Simulation summary

Q: What does DFT-r2SCAN give for Si at the Σ11 (113)[1-10] STGB in bcc W (most stable site, one solute atom per 1.00 nm²)?
A: The shortest Si–W interatomic distance involving the solute is 2.50 Å, the QTAIM charge of the Si solute is -0.52 e and the Voronoi volume V$_V$ of solute Si is 14.3 Å³.